First-principles data

Si–Si(CH₂) dimer terminated by NC– (left) and –F (right) at a strain of +1.5% by DFT-PBE -> strain and steric energy 1.15 eV per dimer
AcIr3B2 in C2/m by DFT-r2SCAN -> theoretical density 14.00 g/cm3, E_coh 6.64 eV/atom, DOS(E_F) 0.43 per eV per atom
LiZn2GaO4 in Pc by DFT-r2SCAN -> energy relative to the most stable decomposition products 2 meV atom⁻¹
Ga-doped 4H-SiC (10^19.55 cm⁻³) grown at 1900 °C with an anion share of 1 by VASP (PBEsol with hybrid band edges) -> log10 of the hole concentration in cm⁻³ 15.70, log₁₀ of the charge carried by compensating defects in e per cm³ 16.96, supersaturation in energy terms 0.422 eV